First-principles data

According to HISS, oxygen vacancy with 2 incorporated fluorine atoms near the interface of amorphous La$_2$O$_3$ on amorphous SiO$_2$ (depth in a-La$_2$O$_3$ = 1.8 Å, relative to interface 1) (remark: one site in one model; shallow levels aren't counted; includes a wider rearrangement of the stack) has a stable charge with the Fermi level at the VBM of amorphous La2O3 of 2 e and a stable charge with the Fermi level at the CBM of amorphous La2O3 of 0.00 e.